Computed values

1. CCCO on Rh(211): rev-vdW-DF2 nearest surface Rh distance from adsorbate C 1.99 Å, internal C-C bond length of the adsorbate 1.42 Å, C-O bond length of the adsorbed species 1.19 Å
2. Cp adsorbed on Al/Rh-terminated RhAl(110): rev-vdW-DF2 nearest surface Rh distance from adsorbate C 2.25 Å, longest C–C bond in the adsorbed species 1.47 Å